Relaxed structures from a DFT study of these cases:
- a Si vacancy with added 4 H near the interface of SiO2 on the polar faces of 4H-SiC
- a Si vacancy near the interface of SiO2 on the polar faces of 4H-SiC

They can include metastable forms and reference structures, such as a clean host or a free molecule. Learned potentials proposed many of the starting structures, and made any amorphous part.

A periodic cell (C91H12O63Si119, charge +2, net moment 2 μB), relaxed in r2SCAN:
285
Lattice="11.0972 0 0 -0.4268 11.089 0 -0.8096 0.6209 25.9901" pbc="T T T"
C 4.072 4.615 0.489
C 4.943 1.609 0.606
C 3.179 7.622 0.632
C 7.954 1.037 0.72
C 1.882 2.374 0.743
C 0.97 5.295 0.713
C 6.158 6.854 0.697
C 8.273 9.024 0.69
C 2.314 10.553 0.741
C 10.847 0.107 0.75
C 10.004 3.046 0.765
C 7.03 3.883 0.775
C 9.179 6.061 0.81
C 0.18 8.283 0.794
C 5.305 9.804 0.769
Si 2.756 5.842 1.147
Si 3.629 2.878 1.202
Si 6.591 2.166 1.333
Si 5.738 5.122 1.29
Si 7.851 7.317 1.345
Si 4.88 8.078 1.33
Si 1.893 8.813 1.331
Si 7.029 10.317 1.256
Si 4.032 11.031 1.34
Si 1.455 0.654 1.363
Si 0.6 3.571 1.363
Si 8.732 4.312 1.383
Si -0.228 6.579 1.423
Si 9.979 9.495 1.365
Si 9.627 1.36 1.476
C 3.613 2.889 3.143
C 2.742 5.836 3.112
C 1.457 0.664 3.249
C 6.582 2.146 3.226
C 0.607 3.604 3.249
C 5.719 5.107 3.192
C 7.866 7.317 3.231
C 4.871 8.069 3.215
C 1.894 8.802 3.224
C 7.024 10.308 3.183
C 4.025 11.03 3.227
C 9.589 1.384 3.317
C 8.726 4.352 3.259
C -0.232 6.568 3.281
C 9.989 9.518 3.251
Si 6.159 0.425 3.846
Si 3.173 1.173 3.837
Si 5.298 3.381 3.827
Si 2.33 4.119 3.798
Si 7.428 5.592 3.846
Si 4.437 6.337 3.811
Si 1.486 7.067 3.835
Si 6.582 8.569 3.828
Si 0.197 1.892 3.904
Si 8.286 2.629 3.876
Si 10.434 4.84 3.879
Si 9.571 7.801 3.878
Si 3.595 9.303 3.851
Si 0.606 10.023 3.866
Si 8.714 10.748 3.884
C 6.152 0.416 5.749
C 5.295 3.379 5.737
C 2.324 4.124 5.723
C 7.425 5.596 5.746
C 4.435 6.342 5.724
C 1.475 7.073 5.741
C 6.573 8.566 5.735
C 3.164 1.172 5.752
C 0.181 1.899 5.788
C 8.279 2.631 5.766
C 10.425 4.85 5.767
C 9.567 7.808 5.77
C 3.587 9.304 5.754
C 0.6 10.03 5.771
C 8.706 10.756 5.775
Si 5.71 5.111 6.347
Si 1.46 0.669 6.388
Si 9.56 1.396 6.376
Si 6.568 2.138 6.363
Si 3.592 2.893 6.367
Si 0.62 3.631 6.369
Si 8.709 4.361 6.363
Si 2.742 5.843 6.366
Si -0.235 6.58 6.363
Si 7.846 7.329 6.357
Si 4.864 8.068 6.357
Si 1.885 8.798 6.375
Si 9.989 9.532 6.391
Si 6.997 10.279 6.384
Si 4.017 11.026 6.373
C 5.702 5.116 8.243
C 7.837 7.339 8.247
C 1.449 0.676 8.293
C 9.553 1.396 8.264
C 6.559 2.133 8.26
C 3.586 2.892 8.281
C 0.618 3.636 8.263
C 8.707 4.36 8.255
C 2.73 5.846 8.277
C -0.238 6.588 8.254
C 4.858 8.071 8.263
C 1.874 8.802 8.28
C 9.98 9.54 8.293
C 6.991 10.286 8.29
C 4.008 11.026 8.284
Si 10.014 3.111 8.849
Si 6.968 3.866 8.831
Si 9.137 6.117 8.826
Si 7.849 0.922 8.91
Si 4.858 1.661 8.914
Si 1.881 2.408 8.909
Si 4.006 4.618 8.901
Si 1.026 5.356 8.91
Si 6.134 6.838 8.878
Si 3.157 7.571 8.9
Si 0.163 8.307 8.901
Si 8.265 9.053 8.91
Si 5.286 9.79 8.908
Si 2.301 10.528 8.895
Si -0.695 11.268 8.905
C 10.023 3.099 10.728
C 6.955 3.86 10.698
C 9.13 6.122 10.684
C 7.848 0.929 10.843
C 1.873 2.418 10.832
C 4.004 4.625 10.826
C 1.017 5.359 10.849
C 6.123 6.84 10.784
C 3.154 7.579 10.81
C 0.145 8.307 10.817
C 8.253 9.054 10.833
C 5.28 9.798 10.826
C 2.289 10.533 10.8
C -0.706 11.275 10.824
C 4.851 1.667 10.859
Si 8.703 4.362 11.11
Si 1.436 0.685 11.389
Si 6.577 2.176 11.435
Si 5.737 5.109 11.374
Si -0.305 6.573 11.423
Si 7.83 7.302 11.391
Si 1.857 8.802 11.394
Si 9.963 9.548 11.422
Si 3.991 11.013 11.419
Si 9.555 1.431 11.457
Si 3.567 2.917 11.465
Si 0.574 3.634 11.458
Si 2.736 5.863 11.455
Si 4.872 8.078 11.467
Si 6.975 10.279 11.476
C 8.72 4.31 12.842
C 7.969 7.127 13.228
C 1.432 0.688 13.272
C 5.778 5.095 13.281
C 4.803 8.07 13.347
C 1.823 8.815 13.293
C 6.574 2.205 13.404
C 3.542 2.935 13.447
C 0.539 3.642 13.44
C 2.766 5.871 13.41
C -0.333 6.558 13.36
C 9.956 9.571 13.351
C 6.994 10.444 13.367
C 3.97 11.009 13.366
C 9.564 1.456 13.517
Si 7.606 5.412 13.812
Si 4.565 6.366 13.849
Si 6.095 0.467 13.903
Si 3.114 1.175 13.882
Si 8.327 2.881 13.914
Si 5.293 3.439 13.932
Si 10.157 4.803 13.878
Si 1.382 7.082 13.918
Si 9.491 7.83 13.911
Si 3.547 9.229 13.871
Si 0.577 10.061 13.862
Si 0.215 1.899 14.008
Si 8.68 10.787 13.959
Si 2.223 4.204 14.05
C 8.672 4.401 15.174
H 1.24 7.184 15.373
O 9.271 7.972 15.529
O 3.063 0.988 15.57
O 5.432 3.639 15.58
O 5.005 6.243 15.639
O 0.789 10.197 15.552
O 5.672 0.617 15.652
H 4.662 0.71 15.719
O 0.532 1.655 15.682
O 2.03 4.436 15.692
O 3.071 9.015 15.722
H 2.129 9.4 15.694
O 8.658 10.538 15.746
H 5.18 7.09 16.147
Si 1.622 0.56 16.255
H 8.649 4.455 16.259
H 8.912 11.278 16.405
Si 8.402 8.944 16.464
Si 5.25 4.835 16.616
O 6.856 8.629 16.648
H 10.469 1.83 17.003
Si 2.4 5.066 17.137
O 2.471 6.693 17.124
Si 6.184 0.951 17.261
O 7.344 2.051 17.296
Si 3.091 8.169 17.256
O 9.773 1.354 17.487
O 3.913 4.594 17.458
O 4.668 8.111 17.516
O 6.352 5.183 17.715
O 4.811 1.597 17.789
O 6.254 10.653 17.821
O 1.332 11.455 17.838
O 9.142 9.003 17.889
O 2.113 9.03 18.167
Si 5.925 9.04 18.203
Si 8.625 2.195 18.309
O 1.513 4.493 18.346
O 8.989 3.76 18.485
O 9.071 6.48 18.726
Si 1.563 10.313 19.029
Si 8.591 8.002 19.067
O 6.981 8.161 19.115
Si 4.551 2.229 19.285
Si 5.983 5.026 19.348
O 2.986 2.55 19.405
Si 8.864 5.063 19.485
O 4.927 9.534 19.498
O 5.442 3.525 19.557
O 8.286 1.433 19.68
Si 1.876 3.669 19.723
O 0.15 10.084 19.74
H 5.022 6.035 19.78
O 7.383 5.113 20.13
O 0.526 2.933 20.224
O 2.662 10.622 20.163
O 5.109 1.088 20.251
O 9.238 8.506 20.435
Si 4.281 10.611 20.483
O 9.932 4.883 20.66
O 2.421 4.665 20.887
Si -0.899 9.709 20.929
Si 8.698 1.161 21.245
Si -0.482 3.579 21.345
O 9.294 10.993 21.305
O 9.496 2.494 21.706
O 1.061 6.689 21.796
O 4.779 10.428 22.016
O 7.365 0.933 22.127
Si 1.664 5.243 22.218
O -0.101 9.084 22.18
O 0.451 4.174 22.538
Si 0.227 7.638 22.818
Si 5.652 11.437 22.971
O 9.968 6.82 23.211
O 2.575 5.464 23.521
O 5.106 1.43 23.653
O 8.831 4.461 24.073
O 1.175 7.861 24.106
O 4.215 3.669 24.206
O 9.722 2.018 24.298
O 5.106 5.987 24.302
O 3.952 8.188 24.268
O 6.682 8.247 24.271
O 2.377 10.111 24.313
O 8.727 10.355 24.322
O 6.198 10.669 24.267
O -0.005 11.259 24.312
O 2.604 1.598 24.353
Si 9.578 5.879 24.468
Si 3.734 5.135 24.609
Si 4.097 2.156 24.688
Si 5.332 7.51 24.819
Si 2.464 8.564 24.782
Si 7.326 9.665 24.826
Si 1.494 11.322 24.886
Si 9.627 11.623 24.878
Si 8.769 3.123 25.027
O 7.394 2.163 25.304
O -0.106 5.654 25.275
O 8.531 6.755 25.35
H 0.985 3.003 25.637
H 6.254 4.496 25.671
H -0.652 8.859 25.688
H 4.466 10.433 25.665

A periodic cell (C91H12O63Si119, charge +1, net moment 1 μB), relaxed in r2SCAN:
285
Lattice="11.0972 0 0 -0.4268 11.089 0 -0.8096 0.6209 25.9901" pbc="T T T"
C 4.06 4.628 0.507
C 4.933 1.624 0.642
C 3.168 7.622 0.634
C 7.953 1.037 0.739
C 0.967 5.296 0.729
C 6.154 6.858 0.705
C 8.271 9.025 0.704
C 10.846 0.109 0.762
C 1.881 2.377 0.758
C 10.006 3.048 0.782
C 7.028 3.886 0.782
C 9.177 6.063 0.819
C 0.178 8.285 0.803
C 5.3 9.81 0.782
C 2.313 10.556 0.755
Si 3.623 2.89 1.233
Si 2.749 5.848 1.173
Si 5.735 5.126 1.302
Si 4.874 8.081 1.34
Si 1.89 8.815 1.346
Si 7.027 10.318 1.276
Si 1.455 0.658 1.381
Si 6.591 2.171 1.354
Si 0.6 3.574 1.384
Si 8.731 4.314 1.396
Si -0.231 6.582 1.438
Si 7.848 7.318 1.358
Si 9.978 9.496 1.381
Si 4.03 11.037 1.363
Si 9.627 1.361 1.496
C 2.744 5.84 3.127
C 6.586 2.149 3.24
C 3.614 2.894 3.162
C 5.721 5.11 3.201
C 7.868 7.318 3.239
C 4.871 8.07 3.222
C 1.897 8.804 3.234
C 7.026 10.309 3.195
C 4.027 11.033 3.242
C 1.461 0.666 3.261
C 9.594 1.386 3.331
C 0.611 3.607 3.263
C 8.728 4.354 3.268
C -0.23 6.57 3.291
C 9.992 9.52 3.261
Si 5.302 3.385 3.847
Si 2.333 4.122 3.822
Si 4.441 6.34 3.829
Si 6.584 8.57 3.843
Si 6.163 0.427 3.866
Si 3.177 1.176 3.859
Si 0.202 1.893 3.923
Si 8.29 2.63 3.895
Si 10.438 4.842 3.895
Si 7.431 5.593 3.861
Si 1.489 7.07 3.854
Si 9.574 7.803 3.893
Si 3.599 9.305 3.869
Si 0.61 10.025 3.883
Si 8.718 10.749 3.902
C 5.303 3.381 5.749
C 2.333 4.125 5.736
C 4.444 6.344 5.734
C 6.58 8.567 5.744
C 6.16 0.417 5.76
C 3.174 1.173 5.765
C 0.191 1.898 5.799
C 8.287 2.632 5.777
C 10.433 4.85 5.776
C 7.432 5.597 5.754
C 1.483 7.074 5.751
C 9.575 7.808 5.778
C 3.597 9.304 5.765
C 0.61 10.031 5.779
C 8.714 10.756 5.785
Si 1.471 0.669 6.408
Si 9.569 1.396 6.393
Si 6.575 2.138 6.384
Si 3.603 2.893 6.391
Si 0.63 3.63 6.385
Si 8.717 4.362 6.379
Si 5.719 5.112 6.368
Si 2.752 5.844 6.384
Si -0.226 6.58 6.377
Si 7.854 7.33 6.373
Si 4.874 8.069 6.381
Si 1.896 8.8 6.393
Si 9.998 9.534 6.407
Si 7.005 10.279 6.405
Si 4.027 11.026 6.398
C 1.467 0.675 8.303
C 9.566 1.396 8.27
C 6.57 2.132 8.27
C 3.601 2.89 8.295
C 0.632 3.633 8.27
C 8.718 4.361 8.26
C 5.714 5.116 8.255
C 2.747 5.845 8.284
C -0.224 6.587 8.259
C 7.849 7.338 8.252
C 4.873 8.07 8.278
C 1.891 8.803 8.285
C 9.995 9.541 8.297
C 7.003 10.285 8.299
C 4.024 11.024 8.298
Si 6.979 3.862 8.848
Si 9.148 6.119 8.835
Si 7.86 0.921 8.932
Si 4.872 1.656 8.946
Si 1.898 2.405 8.93
Si 10.027 3.112 8.858
Si 4.02 4.615 8.924
Si 1.043 5.353 8.916
Si 6.149 6.838 8.903
Si 3.172 7.571 8.922
Si 0.183 8.309 8.909
Si 8.278 9.053 8.924
Si 5.301 9.789 8.945
Si 2.321 10.527 8.923
Si -0.677 11.272 8.916
C 10.04 3.105 10.728
C 6.971 3.854 10.706
C 9.146 6.123 10.688
C 7.864 0.924 10.84
C 1.893 2.415 10.845
C 4.021 4.617 10.844
C 1.04 5.35 10.839
C 6.146 6.836 10.802
C 3.171 7.575 10.815
C 0.173 8.306 10.812
C 8.276 9.051 10.829
C 5.303 9.793 10.846
C 2.314 10.531 10.817
C -0.681 11.283 10.822
C 4.867 1.658 10.88
Si 8.716 4.362 11.114
Si 1.463 0.68 11.419
Si 5.758 5.102 11.393
Si -0.273 6.567 11.394
Si 7.849 7.31 11.407
Si 1.886 8.804 11.423
Si 9.988 9.554 11.399
Si 9.566 1.436 11.454
Si 6.595 2.164 11.464
Si 3.588 2.903 11.503
Si 0.593 3.629 11.464
Si 2.753 5.863 11.463
Si 4.888 8.077 11.515
Si 7.001 10.273 11.532
Si 4.019 11 11.487
C 8.733 4.322 12.845
C 1.467 0.688 13.292
C 5.793 5.087 13.297
C -0.287 6.543 13.325
C 8.003 7.136 13.273
C 4.811 8.047 13.35
C 1.845 8.817 13.31
C 9.988 9.588 13.315
C 6.594 2.197 13.413
C 0.558 3.641 13.435
C 2.767 5.851 13.415
C 7.036 10.371 13.372
C 4.012 10.985 13.406
C 9.6 1.482 13.477
C 3.561 2.918 13.482
Si 7.616 5.408 13.825
Si 4.56 6.375 13.811
Si 9.579 7.839 13.755
Si 8.335 2.871 13.896
Si 10.18 4.79 13.868
Si 1.42 7.096 13.9
Si 0.61 10.063 13.888
Si 8.666 10.824 13.851
Si 6.176 0.41 13.963
Si 3.168 1.133 13.969
Si 0.233 1.897 14.006
Si 5.317 3.418 13.951
Si 3.577 9.199 13.993
Si 2.238 4.19 14.058
H 6.728 8.831 14.87
C 8.7 4.396 15.174
H 1.188 7.197 15.357
O 6.038 0.437 15.602
O 2.963 0.978 15.613
O 5.441 3.647 15.607
O 4.979 6.252 15.636
O 9.585 8.007 15.558
O 3.309 8.934 15.648
O 0.605 10.2 15.566
O 0.454 1.676 15.689
O 2.005 4.46 15.697
O 8.732 10.6 15.723
O 7.012 8.51 15.779
H -0.615 8.07 15.941
H 5.263 7.103 16.037
Si 1.538 0.532 16.237
H 8.682 4.437 16.261
Si 8.425 9.057 16.272
H 8.937 11.375 16.431
Si 5.223 4.859 16.607
H 10.398 1.807 16.958
Si 2.377 5.137 17.117
O 2.428 6.757 17.087
Si 3.054 8.262 17.098
Si 6.084 0.731 17.158
O 9.671 1.334 17.419
O 7.2 1.872 17.434
O 3.883 4.643 17.454
O 6.316 5.228 17.719
O 4.564 8.143 17.716
O 4.713 1.349 17.764
O 8.846 8.928 17.788
O 1.163 11.485 17.849
O 6.067 10.405 17.881
O 2.096 9.108 18.086
Si 8.517 2.109 18.318
O 1.485 4.584 18.346
O 8.863 3.686 18.501
Si 5.554 9.051 18.627
O 8.92 6.435 18.717
Si 8.389 7.941 19.018
O 6.779 8.067 19.026
Si 1.448 10.312 18.968
Si 4.482 2.145 19.163
O 2.938 2.572 19.284
Si 5.901 4.942 19.316
O 5.446 3.404 19.383
Si 8.75 4.998 19.484
O 0.021 9.968 19.639
O 8.3 1.332 19.705
Si 1.85 3.689 19.669
H 4.899 5.875 19.816
O 4.763 9.496 19.94
O 0.492 2.955 20.174
O 7.278 5.058 20.15
O 2.456 10.649 20.206
O 4.936 1.109 20.303
O 9.035 8.534 20.349
O 9.847 4.851 20.64
Si 4.02 10.713 20.695
O 2.418 4.616 20.888
Si -0.997 9.649 20.865
Si 8.679 1.117 21.272
Si -0.517 3.563 21.313
O 9.271 10.947 21.349
O 9.485 2.458 21.705
O 1.043 6.652 21.768
O 7.321 0.893 22.133
O -0.185 8.995 22.088
Si 1.65 5.209 22.203
O 4.532 10.597 22.218
O 0.418 4.157 22.506
Si 0.208 7.599 22.788
Si 5.618 11.496 23.055
O 9.96 6.781 23.206
O 2.535 5.472 23.52
O 5.199 1.55 23.781
O 8.827 4.452 24.091
O 1.16 7.879 24.062
O 4.142 3.692 24.228
O 9.737 2.021 24.306
O 5.077 5.992 24.308
O 3.938 8.187 24.273
O 6.671 8.25 24.278
O 2.364 10.105 24.324
O 8.716 10.364 24.332
O 6.182 10.662 24.295
O -0.004 11.253 24.325
O 2.626 1.578 24.36
Si 9.575 5.868 24.485
Si 3.692 5.162 24.625
Si 4.083 2.192 24.747
Si 5.319 7.512 24.83
Si 2.445 8.557 24.782
Si 7.321 9.665 24.844
Si 1.494 11.319 24.905
Si 9.628 11.624 24.892
Si 8.782 3.117 25.049
O 7.423 2.145 25.326
O -0.104 5.663 25.287
O 8.53 6.755 25.356
H 0.989 3.009 25.653
H 6.25 4.495 25.678
H -0.653 8.861 25.698
H 4.458 10.44 25.679

A periodic cell (C91H12O63Si119, charge +1, net moment 1 μB), relaxed in r2SCAN:
285
Lattice="11.0972 0 0 -0.4268 11.089 0 -0.8096 0.6209 25.9901" pbc="T T T"
C 4.051 4.627 0.505
C 4.926 1.624 0.642
C 3.161 7.623 0.636
C 7.945 1.038 0.738
C 0.958 5.297 0.728
C 6.147 6.858 0.705
C 8.266 9.023 0.707
C 10.837 0.11 0.761
C 1.873 2.378 0.757
C 9.998 3.048 0.78
C 7.019 3.886 0.782
C 9.168 6.063 0.82
C 0.171 8.286 0.805
C 5.292 9.809 0.783
C 2.305 10.557 0.756
Si 3.615 2.89 1.232
Si 2.741 5.848 1.171
Si 5.726 5.125 1.301
Si 4.867 8.081 1.341
Si 1.883 8.815 1.347
Si 7.02 10.318 1.274
Si 1.446 0.658 1.38
Si 6.583 2.171 1.354
Si 0.592 3.574 1.383
Si 8.723 4.314 1.396
Si -0.239 6.582 1.438
Si 7.841 7.317 1.361
Si 9.972 9.496 1.382
Si 4.022 11.037 1.363
Si 9.618 1.362 1.495
C 2.735 5.84 3.126
C 6.578 2.148 3.24
C 3.606 2.894 3.161
C 5.713 5.109 3.2
C 7.86 7.317 3.242
C 4.864 8.069 3.223
C 1.889 8.803 3.236
C 7.018 10.309 3.195
C 4.019 11.032 3.243
C 1.452 0.665 3.26
C 9.585 1.385 3.331
C 0.602 3.606 3.262
C 8.72 4.353 3.268
C -0.239 6.57 3.291
C 9.984 9.519 3.262
Si 5.293 3.384 3.846
Si 2.325 4.122 3.82
Si 4.433 6.338 3.828
Si 6.576 8.569 3.845
Si 6.155 0.426 3.866
Si 3.169 1.175 3.857
Si 0.193 1.893 3.921
Si 8.282 2.63 3.895
Si 10.429 4.842 3.896
Si 7.422 5.592 3.862
Si 1.48 7.069 3.853
Si 9.565 7.803 3.895
Si 3.591 9.304 3.869
Si 0.601 10.024 3.884
Si 8.71 10.749 3.902
C 5.295 3.381 5.749
C 2.324 4.123 5.734
C 4.436 6.342 5.734
C 6.572 8.565 5.746
C 6.152 0.416 5.761
C 3.165 1.171 5.763
C 0.181 1.897 5.797
C 8.279 2.632 5.777
C 10.424 4.849 5.777
C 7.424 5.596 5.756
C 1.473 7.072 5.752
C 9.565 7.807 5.78
C 3.588 9.302 5.766
C 0.599 10.029 5.781
C 8.705 10.755 5.785
Si 1.461 0.668 6.405
Si 9.56 1.395 6.393
Si 6.568 2.138 6.384
Si 3.594 2.893 6.388
Si 0.621 3.628 6.383
Si 8.709 4.362 6.383
Si 5.711 5.112 6.369
Si 2.743 5.842 6.382
Si -0.237 6.578 6.381
Si 7.846 7.329 6.378
Si 4.867 8.066 6.38
Si 1.885 8.798 6.391
Si 9.987 9.531 6.41
Si 6.998 10.277 6.407
Si 4.019 11.025 6.394
C 1.455 0.673 8.3
C 9.557 1.395 8.268
C 6.562 2.131 8.269
C 3.593 2.89 8.292
C 0.623 3.631 8.266
C 8.71 4.361 8.265
C 5.708 5.116 8.257
C 2.737 5.842 8.281
C -0.237 6.585 8.263
C 7.842 7.337 8.258
C 4.867 8.066 8.279
C 1.879 8.801 8.283
C 9.982 9.537 8.303
C 6.997 10.284 8.302
C 4.014 11.024 8.295
Si 7.853 0.922 8.932
Si 4.864 1.657 8.939
Si 1.889 2.405 8.924
Si 10.018 3.11 8.859
Si 6.972 3.861 8.851
Si 4.014 4.615 8.921
Si 1.032 5.35 8.914
Si 9.135 6.12 8.855
Si 6.149 6.835 8.911
Si 3.161 7.568 8.911
Si 0.171 8.305 8.911
Si 8.265 9.046 8.941
Si 5.294 9.79 8.932
Si 2.308 10.525 8.913
Si -0.69 11.268 8.916
C 10.034 3.099 10.726
C 6.962 3.855 10.708
C 9.126 6.128 10.708
C 7.855 0.925 10.841
C 1.886 2.412 10.839
C 4.016 4.617 10.837
C 1.032 5.346 10.831
C 6.143 6.835 10.812
C 3.153 7.571 10.809
C 0.16 8.303 10.814
C 5.289 9.792 10.836
C 2.298 10.528 10.808
C -0.695 11.277 10.822
C 4.86 1.658 10.877
C 8.257 9.047 10.853
Si 8.711 4.36 11.123
Si 1.446 0.679 11.403
Si 5.75 5.102 11.409
Si -0.285 6.557 11.399
Si 1.869 8.803 11.417
Si 9.97 9.547 11.408
Si 9.559 1.434 11.46
Si 6.59 2.17 11.461
Si 3.58 2.91 11.492
Si 0.585 3.627 11.459
Si 2.744 5.854 11.46
Si 7.834 7.309 11.506
Si 4.872 8.067 11.451
Si 6.983 10.279 11.533
Si 4 10.998 11.455
C 8.727 4.302 12.849
C 1.446 0.681 13.28
C 5.804 5.082 13.295
C -0.277 6.532 13.321
C 4.695 8.014 13.302
C 1.834 8.815 13.307
C 9.964 9.563 13.319
C 6.582 2.203 13.433
C 0.557 3.636 13.426
C 2.772 5.864 13.383
C 7.909 7.197 13.379
C 6.99 10.398 13.379
C 3.986 10.995 13.381
C 9.591 1.461 13.5
C 3.554 2.929 13.469
Si 9.541 7.782 13.747
Si 7.639 5.433 13.815
Si 6.143 0.434 13.875
Si 3.133 1.158 13.899
Si 8.339 2.876 13.914
Si 10.176 4.784 13.864
Si 4.569 6.313 13.935
Si 1.417 7.08 13.891
Si 0.582 10.055 13.881
Si 8.645 10.798 13.859
Si 0.229 1.899 14.006
Si 5.317 3.436 13.974
Si 2.232 4.207 14.048
Si 3.53 9.229 14.019
H 7.139 8.024 14.817
C 8.713 4.392 15.177
H 1.217 7.198 15.35
O 3.04 0.933 15.583
O 5.433 3.612 15.625
O 4.787 6.19 15.578
O 9.672 7.98 15.561
O 0.621 10.207 15.559
O 5.654 0.522 15.667
H 4.645 0.59 15.705
O 0.533 1.685 15.682
O 2 4.472 15.681
O 3.334 8.992 15.67
O 8.718 10.549 15.726
O 7.115 8.361 15.797
H -0.513 8.057 15.902
Si 1.579 0.52 16.233
H 8.701 4.44 16.262
Si 8.482 8.971 16.285
H 8.997 11.274 16.393
Si 5.167 4.929 16.528
H 10.476 1.836 17.042
Si 2.393 5.14 17.107
O 2.431 6.76 17.085
Si 3.092 8.244 17.102
Si 6.142 0.713 17.266
O 7.311 1.799 17.305
O 9.78 1.336 17.51
O 3.877 4.612 17.46
O 6.289 5.247 17.651
O 6.191 10.337 17.745
O 4.544 8.179 17.814
O 8.919 8.943 17.806
O 1.241 11.485 17.839
O 4.797 1.263 17.945
O 2.077 9.085 18.054
Si 8.564 2.101 18.304
O 1.468 4.596 18.324
O 8.84 3.683 18.485
Si 5.624 9.052 18.611
O 8.967 6.429 18.682
Si 8.444 7.932 19.008
O 6.834 8.068 19.031
Si 1.488 10.291 18.958
Si 5.891 4.98 19.235
Si 4.485 2.19 19.265
O 2.939 2.604 19.267
O 5.489 3.42 19.371
Si 8.739 5.008 19.457
Si 1.835 3.713 19.649
O 0.06 9.996 19.649
O 8.225 1.338 19.682
H 4.873 5.883 19.758
O 4.952 9.697 19.905
O 7.261 5.117 20.089
O 0.483 2.966 20.153
O 2.523 10.599 20.181
O 9.098 8.498 20.347
O 4.848 1.224 20.493
O 9.815 4.841 20.631
Si 4.058 10.754 20.726
O 2.399 4.631 20.877
Si -0.974 9.651 20.856
Si 8.656 1.107 21.245
Si -0.533 3.56 21.293
O 9.249 10.937 21.295
O 9.477 2.439 21.671
O 1.027 6.659 21.771
O 7.315 0.878 22.131
O -0.175 9.019 22.1
Si 1.631 5.212 22.197
O 4.548 10.551 22.248
O 0.399 4.156 22.49
Si 0.2 7.611 22.792
Si 5.618 11.486 23.068
O 9.949 6.797 23.21
O 2.52 5.459 23.515
O 5.188 1.54 23.779
O 8.819 4.455 24.09
O 1.154 7.877 24.068
O 4.144 3.692 24.229
O 9.721 2.02 24.299
O 5.065 5.996 24.305
O 3.93 8.191 24.275
O 6.661 8.254 24.277
O 2.354 10.107 24.325
O 8.717 10.356 24.333
O 6.19 10.676 24.32
O -0.011 11.262 24.323
O 2.619 1.581 24.361
Si 9.565 5.874 24.483
Si 3.682 5.16 24.619
Si 4.079 2.191 24.745
Si 5.311 7.514 24.83
Si 2.437 8.56 24.784
Si 7.321 9.662 24.85
Si 1.486 11.322 24.905
Si 9.62 11.625 24.89
Si 8.772 3.12 25.046
O 7.411 2.151 25.326
O -0.115 5.665 25.286
O 8.518 6.757 25.357
H 0.98 3.009 25.652
H 6.241 4.494 25.678
H -0.66 8.862 25.699
H 4.449 10.439 25.68
